{"compound": "bismuth oxyselenide (101)", "space_group": "I4/mmm", "system": "film thickness 11.2 Å", "experimental value": "Bi2O2Se (I4/mmm): ionisation energy = 5.1 eV (n-type, valence band level)", "method": "revPBE", "E_vac − E_VBM [eV]": 4.5}
{"compound": "Al2PAs", "space_group": "P3m1", "system": "(11-20) surface, 3.9 Å film", "method": "PBEsol", "E_vac − E_VBM [eV]": 5.9}
{"compound": "rocksalt cesium chloride (001)", "space_group": "Fm-3m", "system": "film thickness 10.3 Å", "experimental value": "CsCl (Pm-3m): ionisation energy = 7.71 eV (photoelectric threshold)", "method": "HSE06@PBE", "E_vac − E_VBM [eV]": 6.8}
{"compound": "AlAs3Ga2 (010)", "space_group": "Imm2", "system": "film thickness 6.0 Å", "method": "r²SCAN", "E_vac − E_VBM [eV]": 5.5}